Computed values

r²SCAN molecular dynamics gives the recoil ejection of C from the surface of H-terminated 4H-SiC(0001) with one H bonded to every topmost Si (C atom 2.10 Å below the topmost atom, with 4 C-Si bonds to the surface, 19.71 eV recoil along the outward surface normal, 0.98 nm² cell, 0 K, single trajectory) an outward normal displacement of C at t = 3.08 fs of 0.54 Å, an outward normal displacement of C at t = 6.42 fs of 1.07 Å, an outward normal displacement of C at t = 9.5 fs of 1.52 Å, an outward normal displacement of C at t = 13.89 fs of 2.05 Å, an outward normal displacement of C at t = 18.87 fs of 2.54 Å and an outward normal displacement of C at t = 25.56 fs of 3.07 Å. r²SCAN with semicore states gives an O atom (bonded to 2 In and 1 Ga at 1.88 to 2.26 Å) in a-In–Ga–Zn–O with cation ratio In:Ga:Zn = 3:2:1 (quenched, defect-free, sample ID 5) (remark: such values missed their lab check; a learned potential made the glass) a ¹⁷O quadrupole coupling constant (C_Q) of 4.59 MHz. r²SCAN+rVV10 predicts that the band of the C-C stretch of CH bonded to two C and Ru (one mode per cell) at the reacting site after the step O-H* + RuCp2 → O-Ru(C5H5)* + CpH on hydroxylated α-Al₂O₃(0001) surface with 15.3 bridging OH groups per nm² (simulation cell of 1.4 nm²) (remark: not checked against measurements; the product may have lower forms) has an infrared intensity per cell for polarization perpendicular to the surface of 11 km/mol. ωB97X-D3(BJ) gives the transition state for the gas-phase ligand-exchange reaction SiH₂I₂ + SiH(CH₃)₃ → SiH₃I + SiI(CH₃)₃ (along the singlet reaction coordinate) a magnitude of the imaginary vibrational frequency of 151 1/cm, a d(Si–Si) of the additional bond between the reactants of 3.02 Å, a Si–Si Mayer bond order (additional bond between the reactants) of 0.18 and a Hirshfeld partial charge summed over the first reactant's atoms of -0.23 e.